DFT results

Within r2SCAN, the (11-21) surface of ThMn2Co3 (P6/mmm) is found to have a vacuum work function of 3.80 eV.

A (110)-oriented surface of half-Heusler VCoSb was studied in r2SCAN, where its vacuum work function equals 4.43 eV.

A (10-10)-oriented surface of B35 iron germanide was studied in r2SCAN, where its vacuum work function equals 4.55 eV.

The (001) surface of La4Sn2O (I4/mmm) was studied in r2SCAN, where its vacuum work function equals 2.61 eV.

A (100)-oriented surface of tetragonal Mo5Ge3 (I4/mcm) was studied in PBEsol, where its vacuum work function equals 4.14 eV.

A (310)-oriented surface of cubic YAl (Pm-3m) was studied in r2SCAN, where its vacuum work function equals 3.40 eV.

A (210)-oriented surface of orthorhombic TbOsB2 (Pnma) was studied in r2SCAN, where its vacuum work function equals 3.88 eV.

A (100)-oriented surface of tetragonal Mn4RuGa5 (P4/m) was studied in r2SCAN, where its vacuum work function equals 4.37 eV.

A (01-18)-oriented surface of rhombohedral Ti5Si2N3 (R-3m) was studied in r2SCAN, where its vacuum work function equals 3.44 eV.

Within r2SCAN, a (001)-oriented surface of orthorhombic Mg3Ir2P2 (Immm) is found to have a vacuum work function of 3.75 eV.

The (023) surface of Hf3BeN (Cmcm) was studied in r2SCAN, where its vacuum work function equals 4.14 eV.

Within r2SCAN, a (110)-oriented surface of cubic Pd7Ag (Fm-3m) is found to have a vacuum work function of 4.78 eV.

A (31-2)-oriented surface of monoclinic TaNb4C4 (C2/m) was studied in r2SCAN+rVV10, where its vacuum work function equals 3.76 eV.

The (013) surface of Sr2Cu2In (Immm) was studied in r2SCAN, where its vacuum work function equals 3.03 eV.

Within r2SCAN, a (111)-oriented surface of tetragonal Ti2ZnAl (P4/mmm) is found to have a vacuum work function of 4.29 eV.

The (112) surface of YRhGa3Ge (Cmcm) was studied in r2SCAN, where its vacuum work function equals 4.23 eV.